Within DFT-LDA, rock salt LiH (+3% axial strain in the [110] direction) is found to have an energy relative to the unstrained cell of 2.296 meV/atom and a uniaxial stress, positive in tension of 3.091 GPa.